Simulation summary

We ran PET-MAD-S 1.6 (machine-learned potential) on SrCaMg4Al2Sn2 (Amm2, #38) and found that its ΔHf is -0.32 eV atom⁻¹. We ran BEEF-vdW on cubic antiperovskite Mn3AgN (remark: not the ground state) and found that its ΔHf is -0.08 eV atom⁻¹. We ran TPSS on ordered NiIn0.25Al0.75 (P4/mmm, #123) (remark: doubtful: it includes the strain energy of another functional's geometry) and found that its ΔHf is -0.52 eV atom⁻¹. When HgCdZn2Te4 (P-4m2, #115) is calculated with PET-OMat-S (machine-learned potential), the ΔHf is -0.38 eV atom⁻¹. When Al2RuCu (Fm-3m, #225) is calculated with PET-OMat-S (machine-learned potential), the ΔHf is -0.44 eV atom⁻¹. When V4CN (P-3m1, #164) is calculated with BEEF-vdW, the ΔHf is -0.67 eV atom⁻¹. When Au6MgAl (Fm-3m, #225) is calculated with DFT (PBEsol), the ΔHf is -0.31 eV atom⁻¹. We ran RPA@r2SCAN on Hf2SSe2Te (P3m1) and found that its ΔHf is -1.41 eV atom⁻¹.